Simulation summary

When scission of chemisorbed SiFN(CH3)2 into adsorbed N(CH3)2 and adsorbed SiF on CsCl-type RuSi(110) with Ru/Si termination is calculated with harmonic transition-state theory on rev-vdW-DF2 (remark: this method missed its lab check on barriers), the log10 of the forward rate constant in s⁻¹ (200 °C) is 2.3, the log10 of the forward rate constant in s⁻¹ (300 °C) is 4.2, the log10 of the forward rate constant in s⁻¹ (400 °C) is 5.6 and the log10 of the backward rate constant in s⁻¹ (300 °C, per site at unit coverages) is 11.2.

When Al1 Ru1 (space group Pm-3m, No. 221) (under a constant hydrostatic tension of 2 GPa, in tension along [111], other stresses relaxed, stress and strain counted from the hydrostatic state) is calculated with DFT-r2SCAN (remark: run without spin, though a magnetic state lies lower at the highest stress; past the first instability in r2SCAN), the strain enthalpy (at 15% tensile strain) is 182.8 meV/atom, the strain enthalpy (at 17.5% tensile strain) is 228.2 meV/atom, the strain enthalpy (at 20% tensile strain) is 273.1 meV/atom and the strain enthalpy (at 22.5% tensile strain) is 316.9 meV/atom.